DFT results

r2SCAN+rVV10 run on monoclinic Ba₂ZnGeO (P2₁/m, monoclinic), temperature: 300 K finished: cubic forces at classical thermal displacements percent of harmonic = 23, four phonon percent of heat carrying phonons scattering = 13, tunnelling percent of conductivity = 10
r²SCAN run on rhombohedral HgGa₄As₄S (R3m, rhombohedral), temperature: 300 K finished: cubic forces at classical thermal displacements percent of harmonic = 17, four phonon percent of heat carrying phonons scattering = 17, tunnelling percent of conductivity = 2
r2SCAN+U run on Co₃(BO₃)₂ kotoite, temperature: 300 K finished: cubic forces at classical thermal displacements percent of harmonic = 14, four phonon percent of heat carrying phonons scattering = 5, tunnelling percent of conductivity = 6
r2SCAN+U run on SnNbMoO6 (P42nm), at 300 K finished: cubic forces at classical thermal displacements percent of harmonic = 15, four phonon percent of heat carrying phonons scattering = 4, tunnelling percent of conductivity = 3
r2SCAN+rVV10 run on CdI2-type SnSe₂, temperature: 300 K finished: cubic forces at classical thermal displacements percent of harmonic = 17, four phonon percent of heat carrying phonons scattering = 5, tunnelling percent of conductivity = 1
r²SCAN run on gamma0-Li₂MgSiO₄, temperature: 600 K finished: cubic forces at classical thermal displacements percent of harmonic = 21, four phonon percent of heat carrying phonons scattering = 10, tunnelling percent of conductivity = 19
r²SCAN run on orthorhombic Sr₄N₂Se (Cmcm, orthorhombic), temperature: 300 K finished: cubic forces at classical thermal displacements percent of harmonic = 18, four phonon percent of heat carrying phonons scattering = 23, tunnelling percent of conductivity = 24
r²SCAN run on BaLa2O4 (Fd-3m), at 600 K finished: cubic forces at classical thermal displacements percent of harmonic = 23, four phonon percent of heat carrying phonons scattering = 8, tunnelling percent of conductivity = 13
r²SCAN run on tetragonal MgZnSi₂As₄ (I4̄, tetragonal), temperature: 300 K finished: cubic forces at classical thermal displacements percent of harmonic = 17, four phonon percent of heat carrying phonons scattering = 10, tunnelling percent of conductivity = 0.00
r2SCAN+rVV10 run on monoclinic Ga₂Te₅ (C2/m, monoclinic), temperature: 300 K finished: cubic forces at classical thermal displacements percent of harmonic = 19, four phonon percent of heat carrying phonons scattering = 10, tunnelling percent of conductivity = 2
r²SCAN run on orthorhombic Ta₅B₆ (Cmmm, orthorhombic), temperature: 300 K finished: cubic forces at classical thermal displacements percent of harmonic = 10, four phonon percent of heat carrying phonons scattering = 4, tunnelling percent of conductivity = 0.00
r²SCAN run on monoclinic SbO(PO₄) (C2/c, monoclinic), temperature: 600 K finished: cubic forces at classical thermal displacements percent of harmonic = 18, four phonon percent of heat carrying phonons scattering = 36, tunnelling percent of conductivity = 15
r2SCAN+rVV10 run on orthorhombic Ba₃NbAs₃O (Pnma, orthorhombic), temperature: 600 K finished: cubic forces at classical thermal displacements percent of harmonic = 25, four phonon percent of heat carrying phonons scattering = 10, tunnelling percent of conductivity = 16
r²SCAN run on chalcopyrite GaAlP₂, temperature: 300 K finished: cubic forces at classical thermal displacements percent of harmonic = 15, four phonon percent of heat carrying phonons scattering = 6, tunnelling percent of conductivity = 0.00
r²SCAN run on monoclinic Sr₃CaIr₂O₉ (P2₁/c, monoclinic), temperature: 300 K finished: cubic forces at classical thermal displacements percent of harmonic = 15, four phonon percent of heat carrying phonons scattering = 8, tunnelling percent of conductivity = 16
r²SCAN run on SrPbCdO2Br2 (Cm), at 300 K finished: cubic forces at classical thermal displacements percent of harmonic = 20, four phonon percent of heat carrying phonons scattering = 17, tunnelling percent of conductivity = 9
r²SCAN run on rhombohedral SrGe₇P₁₂ (R3̄, rhombohedral), temperature: 300 K finished: cubic forces at classical thermal displacements percent of harmonic = 16, four phonon percent of heat carrying phonons scattering = 18, tunnelling percent of conductivity = 21
r²SCAN run on IrPTe (P21/c), at 600 K finished: cubic forces at classical thermal displacements percent of harmonic = 15, four phonon percent of heat carrying phonons scattering = 11, tunnelling percent of conductivity = 1
r²SCAN run on trigonal Ti₆O (P3̄1m, trigonal), temperature: 600 K finished: cubic forces at classical thermal displacements percent of harmonic = 21, four phonon percent of heat carrying phonons scattering = 7, tunnelling percent of conductivity = 4
r²SCAN run on rhombohedral La₆UO₁₂ (R3̄, rhombohedral), temperature: 300 K finished: cubic forces at classical thermal displacements percent of harmonic = 13, four phonon percent of heat carrying phonons scattering = 5, tunnelling percent of conductivity = 9
r²SCAN run on monoclinic K₂Ti₄O₉ (C2/m, monoclinic), temperature: 600 K finished: cubic forces at classical thermal displacements percent of harmonic = 21, four phonon percent of heat carrying phonons scattering = 18, tunnelling percent of conductivity = 48
r²SCAN run on HfTiO4 (P1), at 300 K finished: cubic forces at classical thermal displacements percent of harmonic = 14, four phonon percent of heat carrying phonons scattering = 4, tunnelling percent of conductivity = 17
r2SCAN+rVV10 run on orthorhombic Ba₂GeSe₄ (Ama2, orthorhombic), temperature: 600 K finished: cubic forces at classical thermal displacements percent of harmonic = 29, four phonon percent of heat carrying phonons scattering = 24, tunnelling percent of conductivity = 49
r²SCAN run on orthorhombic ZnPdPt₂O₆ (Cmmm, orthorhombic), temperature: 300 K finished: cubic forces at classical thermal displacements percent of harmonic = 12, four phonon percent of heat carrying phonons scattering = 12, tunnelling percent of conductivity = 1